Calculated properties

According to PET-OMAD-S (machine-learned potential), monoclinic Pt8Ag3PdGe4 (Cm) has an energy of formation of -0.24 eV/atom.
At the r²SCAN level, Ni on the Pt site in hexagonal PtAg3 (P-6m2) (site fraction 1/9) shows a density of states within about 0.4 eV of the Fermi level of 0.352 states/eV per atom.
According to r²SCAN, monoclinic CoMnVS4 (Cm) (remark: doubtful) has an energy of mixing from CoV2S4 and CoMn2S4 in the C2/m structure of -15.89 meV/atom, a Poisson's ratio (Hill average) of 0.249, a longitudinal speed of sound in a polycrystal of 5.023 km/s, a transverse speed of sound in a polycrystal of 2.904 km/s and an elastic Debye temperature of 383.0 K.
At the HISS level, monoclinic Fe2CoPt3 (P2/m) shows a calculated band gap of 0.00 eV.
At the LDA (VWN) level, cubic BaCaScTaO6 (F-43m) shows a hole mass (harmonic mean over directions) of 1.363 m_e.
At the HSE06 level, monoclinic Mg5Ga2 (C2/c) shows a density of states within about 0.4 eV of the Fermi level of 0.284 states/eV per atom.
According to r²SCAN, Te on the Ca site in rock-salt CaO (Fm-3m) (site fraction 1/16) (remark: doubtful: the run may have ended in a false, metastable or unconverged electronic or spin state) has a net spin moment of the cell of 2 μB and a largest spin moment on one atom of 0.535 μB.
According to N12, the (10-10) surface plane of hexagonal ThPtIn (P-62m) (film 19.5 angstroms in thickness) has a density of states within about 0.2 eV of the Fermi level of 0.650 states/eV per atom.
At the r²SCAN level, the (101) surface of Ca4AuZn (P4/mmm) (10.5 Å film) shows a surface energy of 0.84 J/m2.
In experiments on undoped MgSiO3 (enstatite, Pbca), the band gap is 8.8 eV (300 K, normal-incidence specular reflectance). According to GW (G₀W₀@r2SCAN), Br on the O site (4-fold site) in bridgmanite (MgSiO3) (site fraction 1/24) has a calculated widest gap near the Fermi level of 5.439 eV and a calculated gap between filled and empty levels of 1.513 eV.
At the r2SCAN+D3(BJ)-ATM level, Al on the Si site (next to 1 C) in monoclinic Ge3SiC (Cm) (7.14% Al-doped) shows a density of states within about 0.4 eV of the Fermi level of 0.058 states/eV per atom.
At the SOGGA level, orthorhombic Au2ZnAl2 (Pmmn) (remark: doubtful: it includes the strain energy of another functional's geometry) shows an energy of formation of -0.33 eV/atom.
At the r2SCAN+rVV10 level, Ni on the B site in chalcopyrite CuBS2 (site fraction 1/10) shows a net spin moment of the cell of 2.962 μB and a largest spin moment on one atom of 1.254 μB.
At the PBEsol level, the (100) surface plane of orthorhombic TiB (Cmcm) (film 4.9 angstroms in thickness) shows a work function of 3.92 eV.
At the optB88-vdW level, a neutral W vacancy (15-fold site) in V8W5 (R-3m) (52-atom cell) shows a density of states within about 0.4 eV of the Fermi level of 1.054 states/eV per atom.
According to WC, the (10-11) surface plane of trigonal Ba3Sr2In4 (P-3m1) (film 18.4 angstroms in thickness) has a density of states within about 0.2 eV of the Fermi level of 0.725 states/eV per atom.
At the HSE06 level, monoclinic Mg6Nb4O15F (Cm) shows a calculated widest gap near the Fermi level of 3.244 eV, a calculated gap between filled and empty levels of 2.309 eV and a largest spin moment on one atom of 0.735 μB.
According to evGW@r2SCAN, P on the O site in rhombohedral Sr3CaIrO6 (R-3c) (site fraction 1/24) has a calculated widest gap near the Fermi level of 2.441 eV and a calculated gap between filled and empty levels of 1.059 eV.
At the r2SCAN+SOC level, In2Ga2As3Sb (Pmm2) shows a calculated gap between filled and empty levels of 0.000 eV.
According to BEEF-vdW, the (100) surface of PtNi3Al4 (I4/mmm) (4.1 Å film) has a work function of 4.95 eV.
According to HISS+SOC, the (11-20) surface of Ta4ZnGaC2 (P-6m2) (7.7 Å film) (remark: doubtful: it includes the strain energy of another functional's geometry) has a surface energy of 2.93 J/m2.
According to PBEsol, orthorhombic Rb2VF5 (Immm) has a volume of 18.0 Å³/atom.
According to vdW-DF-cx, triclinic Ca3LaPt8 (P1) has a density of states within about 0.4 eV of the Fermi level of 0.588 states/eV per atom.
According to HSEsol, MgSc2In (Pmmm) has a density of states within about 0.4 eV of the Fermi level of 0.563 states/eV per atom.
According to r2SCAN+D3(BJ), a 2D sheet of monoclinic RhSbSe4 (C2/m) (4 ML) has a cleavage energy of 0.40 J/m2.
At the r²SCAN level, the (001) surface plane of monoclinic Y3Pt2Ni (P21/m) (film 10.5 angstroms in thickness) shows a work function of 2.46 eV.
At the WC level, the (0001) surface plane of trigonal ScPd2In2 (P-3m1) (film 16.4 angstroms in thickness) (remark: doubtful: it includes the strain energy of another functional's geometry) shows a surface energy of 1.12 J/m2.
According to rev-vdW-DF2, ZrAg2In (Fm-3m) has a density of states within about 0.2 eV of the Fermi level of 0.377 states/eV per atom and a mean Fermi velocity of 6.424 10⁵ m/s.
At the HSE06 level, Pt4Cu (I4/m) shows a density of states within about 0.4 eV of the Fermi level of 0.647 states/eV per atom.
At the r²SCAN level, cubic Ni6Zn2C (Fm-3m) shows a density of states within about 0.4 eV of the Fermi level of 0.449 states/eV per atom.
According to PBEsol, the (110) surface plane of tetragonal Hf5NbFe4 (P4/mmm) (film 6.6 angstroms in thickness) has a surface energy of 2.35 J/m2.
At the r²SCAN level, CrIr2 (Cmcm) shows a density of states within about 0.2 eV of the Fermi level of 0.687 states/eV per atom.